Simulation summary

HSE06 run on As2CrO8Pa [#8] finished: calculated electronic band gap = 2.0 eV
r2SCAN run on IrLa2Sn3 [#8], 193Ir nuclear gamma resonance (NGR) spectrum finished: iridium isomer shift referenced to metallic iridium = -0.03 mm/s
r2SCAN run on Pd2PtZn6 [C2/c] finished: plasma energy = 5.47 eV, root-mean-square Fermi velocity = 8.71 ×10⁵ m/s, ρλ = 15.4 ×10⁻¹⁶ Ω m², ωp,min = 4.07 eV, maximum plasma energy ħω_p = 6.24 eV, ρ0λ along the best axis = 12.3 ×10⁻¹⁶ Ω m²
r2SCAN+U run on Mn3O7Zn [#148] finished: me* (∥ ab) = 1.7 mₑ, electron mass parallel to the c-axis = 2.2 mₑ
r2SCAN run on Al4GaPt [#141] (remark: metallic, and in good metals electrons carry most of the heat) finished: K/μ = 1.85, speed of sound (longitudinal) = 5.63 km/s, transverse acoustic velocity = 3.16 km/s, average elastic wave velocity vm = 3.51 km/s, Debye temperature θD = 402 K, theoretical minimum κL = 0.98 W/m·K
r2SCAN+rVV10 run on C16H10AgF6N4O2Sb [P-1] finished: energy above the convex hull = 275 meV atom⁻¹, atomisation energy per atom = 5.06 eV/atom, ρ = 2.25 g/cm^3, formation energy E_f calculated with spin–orbit coupling (SOC) = -0.486 eV/atom
r2SCAN run on Cu2Ga2Ni5 [#12] finished: unscreened Drude ħω_p = 4.50 eV, minimum principal-axis bare plasma energy ħω_p,min = 3.81 eV, lowest volume plasmon energy Ep = 16.71 eV, negative of the ratio of the real to the imaginary part of the permittivity at 633 nm = 0.52, solar absorptance of an opaque sample = 34 %, visible light transmission (VLT) through a 10 nm film = 29 %
r2SCAN run on Ba2PPd3 [#25] finished: single-crystal elastic constant C44 = 19.0 GPa, single-crystal elastic constant C55 = 17.2 GPa, single-crystal elastic constant C66 = 21.5 GPa
r2SCAN run on Sr3CaHf4O12 [Pm] finished: average Bader charge of Sr = 1.61 e, average Bader charge of Ca = 1.62 e, average Bader charge of Hf = 2.68 e, average Bader charge of O = -1.43 e
r2SCAN+rVV10 run on AgCl2Fr [#63] finished: average volume per atom = 30 Å³ per atom
r2SCAN+U shifted to the HSE06 gap run on CrF7La [#14] finished: long-wavelength index of refraction = 1.58, high-frequency dielectric constant = 2.49, n(589 nm) = 1.60, long-wavelength Δn = 0.060, birefringence (λ = 589 nm) = 0.070, Vd = 31
r2SCAN+U run on Br6KNaU [#163] finished: nearest-neighbour U–Br distance = 2.80 Å, nearest-neighbour Na–Br distance = 2.97 Å, nearest-neighbour K–Br distance = 3.30 Å
r2SCAN run on AuCaCuLa [#216] finished: D(EF) = 0.70 per eV per atom
r2SCAN+rVV10 run on Rb2Se6TiY2 [#12] finished: average Bader charge of Rb = 0.81 e, average Bader charge of Y = 1.95 e, average Bader charge of Ti = 1.80 e, average Bader charge of Se = -1.22 e
r2SCAN run on CoPt3 [#123] finished: absolute local spin moment on Co including SOC = 2.23 μ_B, total spin magnetic moment with spin-orbit coupling = 2.89 μB per formula unit
r2SCAN run on MoPtTa6 [#139] finished: calculated electronic band gap = 0.0 eV
r2SCAN+rVV10 run on CsCuSe2Zn [#67] finished: mean Cs Bader volume = 36.2 Å^3, mean Cu Bader volume = 18.5 Å^3, mean Zn Bader volume = 14.0 Å^3, mean Se Bader volume = 32.5 Å^3
r2SCAN + spin-orbit coupling run on GeLiS7Y3 [#173] finished: r2SCAN-calculated gap including spin-orbit effects = 2.48 eV
r2SCAN run on Co2CrS4 [#74] finished: average spin moment per Cr atom including induced moments = 2.91 μ_B
r2SCAN+rVV10 run on CrAsS3 [Pnma] finished: largest magnetic moment from the spin density integrated over an atomic sphere = 2.62 μ_B, min E(other magnetic orders) − min E(altermagnetic orders) = -2.1 meV per magnetic atom
HSE06 run on C6H4ClIO [P21/c] finished: calculated electronic band gap = 4.3 eV
r2SCAN+U run on BiCoF6Tl [#143] finished: electron DOS effective mass = 6.8 mₑ, Nc at 300 K = 4.5e+20 cm⁻³, splitting between the lowest CB and the next like-spin CB = 0.11 eV, energy separation to the opposite-spin conduction band minimum = 0.27 eV, hole effective mass = 7.2 mₑ, mh* (DOS) = 7.4 mₑ
r2SCAN+U shifted to the HSE06 gap run on Br2Cs2F4U [#71] finished: long-wavelength index of refraction = 1.58, high-frequency dielectric constant = 2.51, n(589 nm) = 1.60, long-wavelength Δn = 0.054, birefringence (λ = 589 nm) = 0.061, Vd = 48
r2SCAN run on IrMn3Nb2 [#194] finished: average volume per atom = 15 Å³ per atom
r2SCAN run on GeSiTi2Zr2 [#99] finished: number of 4p electrons per germanium atom in filled states = 3.2, barycentre of the filled part of the Ge 4p band referenced to the Fermi energy = -2.79 eV, number of 3p electrons per silicon atom in filled states = 3.2, barycentre of the filled part of the Si 3p band referenced to the Fermi energy = -2.75 eV
r2SCAN+rVV10 run on RbNaPaS3 [P21/m] finished: heat of formation = -1.7 eV/atom
HSE06 run on BiCl6Tl3 [#84] finished: calculated electronic band gap = 3.5 eV
r2SCAN+rVV10 run on N2Sb3Sr7 [#139] finished: mean Sr Bader volume = 20.4 Å^3, mean Sb Bader volume = 57.2 Å^3, mean N Bader volume = 19.9 Å^3
r2SCAN run on Hf2MnRh [#123] finished: number of 5d electrons per hafnium atom in filled states = 3.0, barycentre of the filled part of the Hf 5d band referenced to the Fermi energy = -2.52 eV, number of 3d electrons per manganese atom in filled states = 6.0, barycentre of the filled part of the Mn 3d band referenced to the Fermi energy = -1.09 eV, number of 4d electrons per rhodium atom in filled states = 8.2, barycentre of the filled part of the Rh 4d band referenced to the Fermi energy = -3.52 eV
r2SCAN run on BaCaMg2Sn2 [#164] finished: N(EF) with SOC = 0.14 per eV per atom
r2SCAN+U run on cubic CsMnF3 [Pm-3m] finished: linear pressure coefficient of Eg = 22.0 meV/GPa, calculated change in band gap per unit volumetric strain = -1.50 eV, calculated V(∂Eg^dir/∂V) = -1.76 eV, log-log slope of magnetic moment versus volume = 0.07, bulk modulus B = 68.1 GPa
r2SCAN+rVV10 run on C24H22Cl2CoN6O2 [#2] finished: single-crystal elastic constant C45 = 2.3 GPa, single-crystal elastic constant C46 = 4.3 GPa, single-crystal elastic constant C56 = -1.7 GPa